Compound & Space group & System & Functional & Remark & Result \\
\hline
interstitial H in amorphous In-Zn oxide (In:Zn = 5:1) & - & 174-atom sample no. 3 & HSE06 + transition-state theory with r²SCAN prefactors & a learned potential made the glass; the activation energy is too high, to judge by measurements; corrected for the glass's own relaxation & log10 of the defect diffusion coefficient in cm²/s at 400 °C, with the Fermi level at the CBM and trapping at charge -1 -9.2 \\
MoP & P-6m2 & free-standing 1.12 nm thick (10-10) film, 8 atomic layers, unlike faces with the top one P-terminated, with 9.7 O atoms/nm² adsorbed in an ordered layer on the top face, 300 K, current along [1-210] & PBEsol on rescaled r²SCAN geometries & not checked against measurements & width-normalised ballistic conductance for a chemical potential shift of -0.2 eV 7.23 G₀/nm; width-normalised ballistic conductance for a chemical potential shift of -0.1 eV 7.25 G₀/nm; width-normalised ballistic conductance for a chemical potential shift of +0.1 eV 7.56 G₀/nm; width-normalised ballistic conductance for a chemical potential shift of +0.2 eV 7.44 G₀/nm \\
Ni$_2$Si & Pnma & solute Li atoms, rich limits from the elemental reference phases or the onset of spontaneous vacancy formation, neglecting secondary compound phases & DFT-r2SCAN & not checked against measurements & equilibrium E$_a$ for interstitial diffusion from the ground-state site, Ni-rich 4.06 eV; equilibrium E$_a$ for interstitial diffusion from the ground-state site, Si-rich 3.87 eV \\
the product complex of the gas-phase abstraction Ta(CH3O)5 + NH2 → Ta(CH3O)4(HCHO) + NH3 & - & doublet & r²SCAN-D4//ωB97X-D3(BJ) & not checked against measurements & ΔH_298 with respect to the isolated reactants -132.7 kJ/mol \\
bare m-ZrO$_2$($\bar{1}$11) surface & - & Br atom (in Br3Si; bonded to Si, and to Zr of the surface) of reacted SiBr4 (split into Br3Si (on O and Zr) and Br (on Zr)), θ = 0.75 nm⁻² & PBEsol ΔSCF on r²SCAN+rVV10 geometries & its lab check passed, but had no case like this; other products may be lower & Br 3d5/2 core-level binding energy (CLBE, from the surface's pre-adsorption vacuum level, aligned to one measured peak) 75.74 eV \\
unsupported (111) thin film of fluorite-structured CeO$_2$ (Fm-3m) with 6 cation layers & - & 1×2 lateral cell (102 Å²), no adsorbates, 1 substitutional Zr at Ce sites, dopants in the film centre & one-shot HSE06 on r²SCAN+rVV10 orbitals and geometries & not checked against measurements; one-shot gaps come out too wide in this compound; the k-mesh can miss a band edge & electron affinity E$_{vac}$ − E$_C$ (avg. of both sides) 2.74 eV; calculated energy band gap (counting any surface states) 4.41 eV \\
amorphous In-Ga-Zn oxide (In:Ga:Zn = 1:3:6) & - & O atom (neighbours Ga at 1.86 Å (which has 4 O), Zn at 1.97 Å (5 O), Zn at 2.03 Å (4 O), Zn at 2.07 Å (4 O)), defect-free, quenched sample 6 & DFT-r2SCAN & not checked against measurements; a learned potential made the glass & initial-state O 1s core-level binding energy shift relative to the O average in the defect-free film -0.04 eV \\
5-layer stack of H-MoTe2 in AbA CaC AbA BcB CaC stacking & - & stacking listed bottom to top, anions in uppercase & HSE06 on r²SCAN+rVV10 geometries & not checked against measurements & change in average atomic-site electrostatic potential from layer 1 to layer 2 (numbered from the bottom up) 57.8 mV; change in average atomic-site electrostatic potential from layer 2 to layer 3 (numbered from the bottom up) -51.7 mV; change in average atomic-site electrostatic potential from layer 3 to layer 4 (numbered from the bottom up) -54.2 mV; change in average atomic-site electrostatic potential from layer 4 to layer 5 (numbered from the bottom up) -59.9 mV \\
the gas-phase dissociation BMe2(dmae) → BMe(dmae) + CH3 & - & dmae: 2-dimethylaminoethoxo & PBE0-D3(BJ)//ωB97X-D3(BJ) & not checked against measurements & bond cleavage energy at 0 K 3.93 eV \\
amorphous indium gallium zinc oxide with an atomic ratio of In:Ga:Zn = 1:4:1 & - & O atom (bonded to 1 In and 2 Ga; 2.53 Å from the defect) at an O vacancy (charge +2; the missing O was bonded to 2 Ga and 1 Zn; nearest metals Ga at 1.6 Å, Ga at 2.4 Å, Zn at 2.7 Å, Ga at 3.0 Å and Ga at 3.5 Å) & DFT-r2SCAN & not checked against measurements; a learned potential made the glass; includes a lasting rearrangement of the glass; without the cell's charged background, about 0.2 eV higher per unit of positive charge; with the core hole its sign may differ & initial-state O 1s core-level binding energy shift relative to the O average in the defect-free film 0.35 eV; initial-state O 1s core-level binding energy shift relative to the same atom in the defect-free structure 0.55 eV \\
ordered Hf$_{0.5}$Zr$_{0.5}$O$_2$ & Pc & N at the O position ($\mathrm{N_{O}}$), O site, 2 Hf + 2 Zr neighbours at a mean 2.19 Å, net moment 1 μB at charge +4 and 0 μB at charge +3 & DFT-r2SCAN & it has rearranged away from the named sites; one charge is never the lowest (negative U); the host also self-traps holes; from an extrapolated curve; such barriers missed their lab check, and real ones can be far lower & Marcus barrier for valence-band hole capture by the +3 charge state 0.15 eV \\
an As vacancy near the interface of Al2O3 on As-terminated GaAs(001) & - & 6.5 Å into the GaAs from interface 1, the upper As-terminated (001) face of GaAs against Al2O3, at a site bonded to 4 Ga & HISS & one site in one model; the same calculation in HSE06 missed its lab check & effective electron correlation energy, U_eff, of the defect in charge state +2 -0.36 eV; effective electron correlation energy, U_eff, of the defect in charge state +1 1.12 eV \\